* cobalt oxyhydroxide (CoO(OH)) (Pmn2₁): r2SCAN volumetric mass density 5.62 g/cc, energy above the convex hull of competing phases 15 meV per atom, atomisation energy per atom 4.42 eV per atom; vs experiment: CoO(OH) (R-3m): density 4.6 g/cm³
* NaNi₂S₂ (I4/mmm): r2SCAN+rVV10 volumetric mass density 4.25 g/cc, energy above the convex hull of competing phases 61 meV per atom, atomisation energy per atom 4.06 eV per atom, D(E_F) 0.56 per eV per atom
* Lu₄Fe₃O₁₂ (P1): r2SCAN+U volumetric mass density 7.98 g/cc, energy above the convex hull of competing phases 63 meV per atom
* RhTeBr (C2/m): r2SCAN+rVV10 volumetric mass density 6.86 g/cc, atomisation energy per atom 3.81 eV per atom
* Sn6As2Te3 (R-3m): rev-vdW-DF2 volumetric mass density 6.42 g/cc, energy above the convex hull of competing phases 19 meV per atom, D(E_F) 0.13 per eV per atom
* LiCuO₂ (P6₃mc): r2SCAN volumetric mass density 4.93 g/cc, atomisation energy per atom 4.02 eV per atom
* MnCrSe2 (C2/m): r2SCAN volumetric mass density 5.55 g/cc, atomisation energy per atom 3.73 eV per atom
* V₂SiP (Pmn2₁): r2SCAN volumetric mass density 4.96 g/cc, energy above the convex hull of competing phases 193 meV per atom, atomisation energy per atom 4.91 eV per atom, D(E_F) 0.50 per eV per atom
* Ba2BiOsO6 (R-3): r2SCAN volumetric mass density 8.31 g/cc, energy above the convex hull of competing phases -10 meV per atom, atomisation energy per atom 5.20 eV per atom
* Hf2Ru4BeAs (P4/mmm): r2SCAN volumetric mass density 12.01 g/cc, atomisation energy per atom 6.07 eV per atom, D(E_F) 0.54 per eV per atom
* WFe₄NiAl₄ (P4/nmm): PBEsol volumetric mass density 8.14 g/cc, D(E_F) 0.32 per eV per atom
* RbAgF₃ (I4/mcm): r2SCAN volumetric mass density 5.03 g/cc, energy above the convex hull of competing phases -42 meV per atom, atomisation energy per atom 3.32 eV per atom, D(E_F) 0.22 per eV per atom